Computed values

With HSE06 hybrid DFT, we obtain for CdAgCsTe₂ in I4̄m2, No. 119 a ΔHf of -0.73 eV per atom.
Calculations on Ba3Sr2CaO6 in C2 with DFT (PBEsol) yield a ΔHf of -2.73 eV per atom.
Calculations on ReTa₂S₂Se₄ in P3m1, No. 156 with vdW-DF2 yield a ΔHf of -0.58 eV per atom.
Calculations on PdZrBa₂O₆ in Fm3̄m, No. 225 with DFT (PBEsol) yield a ΔHf of -2.45 eV per atom.
Calculations on Ta2Re4Mo in C2/m with optB86b-vdW yield a ΔHf of -0.09 eV per atom.
Calculations on RhFeMnGe in F4̄3m, No. 216 with DFT-LDA (remark: doubtful: it includes the strain energy of another functional's geometry) yield a ΔHf of -0.19 eV per atom.
Calculations on In₂CdS₄ in R3̄m, No. 166 with rev-vdW-DF2 yield a ΔHf of -0.64 eV per atom.
Calculations on Ni₄Nb in I4/m, No. 87 with DFT (PBEsol) yield a ΔHf of -0.23 eV per atom.